Computed values

We ran GGA-PBEsol on a (10-10) slab of LiAg3 (P63/mmc) (film 9.8 angstroms in thickness) (remark: doubtful) and found that its density of states at the Fermi level is 0.323 states/eV per atom.

We ran GGA-PBEsol on NiRu3 (Pm-3m) and found that its ρ is 11.85 g/cm3, its average nearest-neighbour interatomic distance is 2.617 Å, its lattice parameter along the a axis is 3.702 Å, its mean Ni–neighbor distance (12 nearest neighbors) is 2.617 Å and its mean Ru–neighbor distance (12 nearest neighbors) is 2.617 Å.

When a (100) slab of ordered TiSi0.5Ge0.5 (C2/m) (film 4.3 angstroms in thickness) is calculated with LDA, the vacuum work function is 3.9 eV.

We ran GGA-PBE on a (11-20) slab of ordered Mg0.25Zn0.75O (R-3m) (film 7.6 angstroms in thickness) and found that its average nearest-neighbour interatomic distance is 2.052 Å, its z_max − z_min of the slab's atomic positions is 5.989 Å and its shortest interatomic distance d_min is 2.006 Å.

When a neutral Ba monovacancy (V_Ba) in Ba2LaTaO6 (R-3) (40 atoms per supercell) is calculated with WC, the theoretical largest energy gap near the Fermi level is 3.637 eV and the theoretical highest occupied to lowest unoccupied eigenvalue gap is 0.000 eV.

We ran GGA-PBEsol on a (001) slab of rutile molybdenum(IV) oxide (P42/mnm) (film 5.4 angstroms in thickness) and found that its vacuum work function is 4.1 eV. Experiment gives MoO2 (P21/c) a work function of 5.9 eV (photoemission spectroscopy).

We ran PET-OMat-S (machine-learned potential) on a neutral Ti monovacancy (V_Ti) in ordered Zr0.5Ti0.5S2 (P-3m1) (relative to the pure elements, supercell of 24 atoms) (remark: doubtful: it includes the strain energy of another functional's geometry) and found that its formation enthalpy is 7.4 eV.

We ran PBE+D3(BJ) on a (11-20) slab of ordered InP0.5As0.5 (R3m) (film 8.6 angstroms in thickness) and found that its EA is 4.1 eV.

We ran GGA-PBE on the (010) surface of PtPdSi2 (Pmc21) (12.2 Å film) and found that its surface formation energy is 1.9 J/m2.

We ran TPSS on a (100) slab of ordered Cd0.5Hg0.5Te (Pmn21) (film 9.2 angstroms in thickness) and found that its ionization energy is 5.2 eV.

When a S substitutional on N (S_N) (site 2 of 2) in beta-tritin tetranitride (substituted fraction x = 1/16) is calculated with GGA-PBE, the lattice parameter along the a axis is 9.115 Å, the lattice parameter c is 3.494 Å, the avg. dopant–NN distance (3 neighbors) is 2.504 Å and the change in cell volume per atom is 4.612 %.

When VMoC (Cm) (ε_biaxial = +1%, strain plane (11-20)) is calculated with GGA-PBE, the mean density of states in a window of roughly ±0.4 eV centred on E_F is 0.518 states/eV per atom.